Q: What does PBEsol give for YScGa [Pnma] (remark: without LO-TO splitting)?
A: The highest phonon wavenumber at q = 0 (without LO–TO splitting) is 240 cm-1.

Task: estimate the PBEsol result for tetragonal Mn$_{2}$CoAl [P4mm, tetragonal] (remark: doubtful; without LO-TO splitting).
Answer: highest phonon wavenumber at q = 0 (without LO–TO splitting) 362 cm-1

Task: estimate the PBEsol result for cubic ordered Ta$_{0.5}$Nb$_{0.5}$W [Fm$\bar{3}$m, cubic] (remark: without LO-TO splitting).
Answer: highest phonon wavenumber at q = 0 (without LO–TO splitting) 235 cm-1

Q: What does PBEsol give for tetragonal Ta$_{8}$Nb [I4/mmm, tetragonal] (remark: without LO-TO splitting)?
A: The highest phonon wavenumber at q = 0 (without LO–TO splitting) is 175 cm-1.

Task: estimate the PBEsol result for hexagonal Mg$_{2}$FeGa$_{3}$ [P6$_{3}$/mmc, hexagonal] (remark: without LO-TO splitting).
Answer: highest phonon wavenumber at q = 0 (without LO–TO splitting) 305 cm-1

Q: What does PBEsol give for trigonal BaCaAg$_{2}$Zn$_{2}$ [P$\bar{3}$m1, trigonal] (remark: without LO-TO splitting)?
A: The highest phonon wavenumber at q = 0 (without LO–TO splitting) is 188 cm-1.

Q: What does PBEsol give for B5PAs3Sb [R3m] (remark: without LO-TO splitting)?
A: The highest phonon wavenumber at q = 0 (without LO–TO splitting) is 761 cm-1.

Q: What does PET-MAD-S 1.6 (machine-learned potential) give for trigonal KRhSe$_{2}$ [P$\bar{3}$m1, trigonal] (remark: without LO-TO splitting)?
A: The highest phonon wavenumber at q = 0 (without LO–TO splitting) is 221 cm-1.

Task: estimate the rev-vdW-DF2 result for rhombohedral YZnPS [R$\bar{3}$m, rhombohedral] (remark: without LO-TO splitting).
Answer: highest phonon wavenumber at q = 0 (without LO–TO splitting) 296 cm-1

Q: What does MEAM (force field) give for Ca4Mg [I4/m] (remark: without LO-TO splitting)?
A: The highest phonon wavenumber at q = 0 (without LO–TO splitting) is 174 cm-1.

Q: What does PBEsol give for monoclinic Ba$_{2}$CoB$_{2}$O$_{6}$ [C2/m, monoclinic] (remark: not the ground state; without LO-TO splitting)?
A: The highest phonon wavenumber at q = 0 (without LO–TO splitting) is 1205 cm-1.

Task: estimate the PET-MAD-S 1.6 (machine-learned potential) result for K2Po [Fm-3m] (remark: without LO-TO splitting).
Answer: highest phonon wavenumber at q = 0 (without LO–TO splitting) 104 cm-1

Task: estimate the MACE-MPA-0 (machine-learned potential) result for monoclinic Ni$_{7}$Al$_{3}$ [C2/m, monoclinic] (remark: without LO-TO splitting).
Answer: highest phonon wavenumber at q = 0 (without LO–TO splitting) 332 cm-1

Task: estimate the PBEsol result for tetragonal BaRh$_{2}$GaAs [I4mm, tetragonal] (remark: without LO-TO splitting).
Answer: highest phonon wavenumber at q = 0 (without LO–TO splitting) 265 cm-1

Q: What does PET-OMat-S (machine-learned potential) give for Ni8P [I4/mmm] (remark: without LO-TO splitting)?
A: The highest phonon wavenumber at q = 0 (without LO–TO splitting) is 290 cm-1.

Task: estimate the PET-OMat-S (machine-learned potential) result for cubic Co$_{2}$AlSi [Fm$\bar{3}$m, cubic] (remark: without LO-TO splitting).
Answer: highest phonon wavenumber at q = 0 (without LO–TO splitting) 352 cm-1

Q: What does PET-OMat-S (machine-learned potential) give for tetragonal V$_{3}$Mo$_{2}$Pd [P4/mmm, tetragonal] (remark: without LO-TO splitting)?
A: The highest phonon wavenumber at q = 0 (without LO–TO splitting) is 288 cm-1.

Q: What does PBEsol give for Ca2AlBiO6 [P21/c] (remark: without LO-TO splitting)?
A: The highest phonon wavenumber at q = 0 (without LO–TO splitting) is 679 cm-1.

Q: What does MACE-MPA-0 (machine-learned potential) give for ZrNbSn [I4/mmm] (remark: without LO-TO splitting)?
A: The highest phonon wavenumber at q = 0 (without LO–TO splitting) is 211 cm-1.

Q: What does LDA give for tetragonal Li$_{2}$HOCl [P4mm, tetragonal] (remark: without LO-TO splitting)?
A: The highest phonon wavenumber at q = 0 (without LO–TO splitting) is 3619 cm-1.

Q: What does SevenNet-0 (machine-learned potential) give for hexagonal Hf$_{3}$RhCo$_{2}$Al$_{3}$ [P$\bar{6}$2m, hexagonal] (remark: without LO-TO splitting)?
A: The highest phonon wavenumber at q = 0 (without LO–TO splitting) is 306 cm-1.

Q: What does EAM (force field) give for hexagonal Ti$_{2}$PtCuAl$_{2}$ [P$\bar{6}$m2, hexagonal] (remark: without LO-TO splitting)?
A: The highest phonon wavenumber at q = 0 (without LO–TO splitting) is 318 cm-1.

Q: What does PET-OMat-S (machine-learned potential) give for monoclinic TiTaAl$_{2}$C$_{4}$ [C2/m, monoclinic] (remark: without LO-TO splitting)?
A: The highest phonon wavenumber at q = 0 (without LO–TO splitting) is 728 cm-1.

Q: What does PET-OMat-S (machine-learned potential) give for tetragonal Ni$_{3}$InAl$_{2}$ [P4/mmm, tetragonal] (remark: without LO-TO splitting)?
A: The highest phonon wavenumber at q = 0 (without LO–TO splitting) is 342 cm-1.

Task: estimate the PET-MAD-S 1.6 (machine-learned potential) result for orthorhombic Nb$_{5}$Al [Cmmm, orthorhombic] (remark: without LO-TO splitting).
Answer: highest phonon wavenumber at q = 0 (without LO–TO splitting) 324 cm-1

Q: What does PET-OMat-S (machine-learned potential) give for monoclinic AcLaS$_{4}$ [Cm, monoclinic] (remark: without LO-TO splitting)?
A: The highest phonon wavenumber at q = 0 (without LO–TO splitting) is 397 cm-1.

Q: What does PET-MAD-S 1.6 (machine-learned potential) give for KLaSSe [R3m] (remark: without LO-TO splitting)?
A: The highest phonon wavenumber at q = 0 (without LO–TO splitting) is 213 cm-1.

Task: estimate the PBEsol result for Ru2RhPt [P4mm] (remark: without LO-TO splitting).
Answer: highest phonon wavenumber at q = 0 (without LO–TO splitting) 227 cm-1

Task: estimate the PBEsol result for tetragonal KMnCl$_{3}$ [P4/mbm, tetragonal] (remark: not the ground state; without LO-TO splitting).
Answer: highest phonon wavenumber at q = 0 (without LO–TO splitting) 267 cm-1

Q: What does PET-OMat-S (machine-learned potential) give for hexagonal Sc$_{6}$MnAs$_{2}$ [P$\bar{6}$2m, hexagonal] (remark: without LO-TO splitting)?
A: The highest phonon wavenumber at q = 0 (without LO–TO splitting) is 256 cm-1.

Task: estimate the PBEsol result for tetragonal FePt$_{2}$Ga [I4/mmm, tetragonal] (remark: without LO-TO splitting).
Answer: highest phonon wavenumber at q = 0 (without LO–TO splitting) 227 cm-1

Task: estimate the PBEsol result for monoclinic Fe$_{2}$Pt$_{2}$Pd$_{5}$ [C2/m, monoclinic] (remark: without LO-TO splitting).
Answer: highest phonon wavenumber at q = 0 (without LO–TO splitting) 226 cm-1